Calculated properties

Compound & Case & Method & Remark & E$_{des}$ of the etch product [eV] \\
\hline
GaF3(01-12) at its fivefold site & reaction Ga(NH3)* + 3 F* → Ga vacancy + GaF3(NH3)(g) at a top Ga atom (originally bonded to 5 F), 2.01 nm² cell & RPBE//r2SCAN+rVV10 & not checked against measurements & 2.64 \\
ZnF$_2$(110) facet & reaction Zn(PMe3)* + 2 F* → Zn vacancy + ZnF2(PMe3)(g) at a top Zn atom (originally bonded to 5 F), 1.65 nm^2 surface supercell & HSE06-D3(BJ)//r2SCAN+rVV10 & not checked against measurements & 4.42 \\
a-HfO$_2$ surface, F surface density 6.7 nm⁻² & reaction Hf(HCOO)3* + F* → Hf vacancy + HfF(HCOO)3(g) at a top Hf atom (originally bonded to 5 F and 1 O), 1.19 nm^2 surface supercell & ωB97M-V//r2SCAN+rVV10 & not checked against measurements; a state may be metastable; one patch of a glass that a learned potential made; the surface is metastable, as it has a lower form & 5.65 \\
five-coordinate site of α-AlF$_3$(01$\bar{1}$2) & reaction Al(acnac)* + 2 F* → Al vacancy + AlF2(acnac)(g) (acnac = 4-iminopent-2-en-2-olate) at a top Al atom (originally bonded to 5 F), 1.92 nm^2 surface supercell & RPBE//r2SCAN+rVV10 & not checked against measurements & 2.27 \\
β-phase ZrF$_4$($\bar{1}$11) & reaction Zr(Me2amd)* + 3 F* → Zr vacancy + ZrF3(Me2amd)(g) (Me2amd = N,N'-dimethylacetamidinate) at a top Zr atom (originally bonded to 6 F), 1.80 nm^2 surface supercell & ωB97M-V//r2SCAN+rVV10 & not checked against measurements & 3.22 \\
fluorinated bixbyite In2O3(111), with 3.4 F per nm² & reaction In(OCH3)* + 2 F* → In vacancy + InF2(OCH3)(g) at a top In atom (originally bonded to 3 O and 3 F), 1.78 nm² cell & RPBE//r2SCAN+rVV10 & not checked against measurements & 3.93 \\
fluorinated α-Al2O3(0001), with 10.2 F per nm² & reaction Al(CH3)2* + F* → Al vacancy + AlF(CH3)2(g) at a top Al atom (originally bonded to 3 F and 3 O), in a rebuilt form of the surface, 1.37 nm² cell & rev-vdW-DF2//r2SCAN+rVV10 & not checked against measurements; a state may be metastable; the starting site has a lower form; the surface has many rebuilt forms, and lower ones may exist & 2.81 \\
LaF3(0001) & reaction La(NMe3)* + 3 F* → La vacancy + LaF3(NMe3)(g) at a top La atom (originally bonded to 9 F), 1.33 nm² cell & HSE06-D3(BJ)//r2SCAN+rVV10 & not checked against measurements & 5.78 \\
fluorinated β-Ga$_2$O$_3$(010) with 11.6 F/nm² & reaction Ga(hfac)* + 2 F* → Ga vacancy + GaF2(hfac)(g) at a top Ga atom (originally bonded to 3 F and 2 O), 1.37 nm^2 surface supercell & rev-vdW-DF2//r2SCAN+rVV10 & not checked against measurements; a state may be metastable; the surface is metastable, as it has a lower form & 3.73 \\
HfF$_4$(100) facet & reaction Hf(acnac)2* + 2 F* → Hf vacancy + HfF2(acnac)2(g) (acnac = 4-iminopent-2-en-2-olate) at a top Hf atom (originally bonded to 6 F), 1.52 nm^2 surface supercell & RPBE//r2SCAN+rVV10 & not checked against measurements; a state may be metastable & -0.53 \\
MgCl$_2$(10$\bar{1}$4) facet & reaction Mg(NMe2)2* → Mg vacancy + Mg(NMe2)2(g) at a top Mg atom (originally bonded to 5 Cl), 1.56 nm^2 surface supercell & rev-vdW-DF2//r2SCAN+rVV10 & not checked against measurements & 3.91 \\
fluorinated wurtzite ZnO(10-10), with 11.9 F per nm² & reaction ZnI2* → Zn vacancy + ZnI2(g) at a top Zn atom (originally bonded to 4 F and 1 O), 1.34 nm² cell & r2SCAN+rVV10 & not checked against measurements; a state may be metastable; the surface is metastable, as it has a lower form & 2.64 \\
HfF4(100) & reaction Hf(C2H5)2* + 2 F* → Hf vacancy + HfF2(C2H5)2(g) at a top Hf atom (originally bonded to 6 F), 1.52 nm² cell & RPBE//r2SCAN+rVV10 & not checked against measurements & 0.06 \\
F-covered monoclinic ZrO$_2$($\bar{1}$11), 18.0 F atoms/nm² & reaction ZrH2* + 2 F* → Zr vacancy + ZrH2F2(g) at a top Zr atom (originally bonded to already come out onto the surface, 6.4 Å from its site, and has 6 F), after surface restructuring, in a cell of 1.33 nm² & ωB97M-V//r2SCAN+rVV10 & not checked against measurements; includes a rearrangement of the surface; the surface has many rebuilt forms, and lower ones may exist; the surface is metastable, as it has a lower form & 2.98 \\
NiCl$_2$(10$\bar{1}$4) facet & reaction Ni(NMe3)2* + 2 Cl* → Ni vacancy + NiCl2(NMe3)2(g) at a top Ni atom (originally bonded to 5 Cl), 1.44 nm^2 surface supercell & RPBE//r2SCAN+rVV10 & not checked against measurements & -0.72 \\
CuCl$_2$(001) facet & reaction CuI* + Cl* → Cu vacancy + CuClI(g) at a top Cu atom (originally bonded to 4 Cl), 1.67 nm^2 surface supercell & rev-vdW-DF2//r2SCAN+rVV10 & not checked against measurements; a lower magnetic state may exist; its electronic state is in doubt & 2.66 \\
Mo(110) with an adatom & reaction Mo(hfac)* → Mo(hfac)(g) at the added Mo atom (originally bonded to 4 Mo), 1.75 nm² cell & r2SCAN+rVV10 & not checked against measurements; a state may be metastable & 7.00 \\
CoCl$_2$(10$\bar{1}$4) facet & reaction Co(PEt3)2* + 2 Cl* → Co vacancy + CoCl2(PEt3)2(g) at a top Co atom (originally bonded to 5 Cl), 1.49 nm^2 surface supercell & r2SCAN+rVV10 & not checked against measurements; another spin state is close in energy; crowded by its periodic images & 1.93 \\